{"compound": "ZrMoCN", "space_group": "P3", "system": "neutral Mo-on-Zr antisite (3-fold site), 36-atom cell", "method": "DFT-r2SCAN", "avg. 1NN radial relaxation around the defect (+ outward, − inward) [Å]": -0.188, "maximum host-atom displacement Δr_max [Å]": 0.188}
{"compound": "ScMoO2", "space_group": "R-3m", "system": "(11-20)-oriented surface, 9.1 Å film", "method": "DFT-HSE06", "remark": "doubtful: it includes the strain energy of another functional's geometry", "E_surf [J m⁻²]": 0.2}
{"compound": "TaCuZn2", "space_group": "P4mm", "method": "mBEEF", "computed band gap [eV]": 0.0}
{"compound": "L12 Pt3Sn", "space_group": "Pm-3m", "system": "Co substituting for Pt, 1 in 24", "method": "DFT-HSE06", "remark": "doubtful", "net magnetic moment of the simulation cell (spin only) [Bohr magnetons]": 2.752}